Formula  Symmetry  System  Functional  Result
V2AlC MAX phase  -  (11-20) facet, 7.2 Å film  SCAN  vacuum work function 3.8 eV
GaNbO4  No. 12  -  HSE06@PBE  theoretical Eg 5.6 eV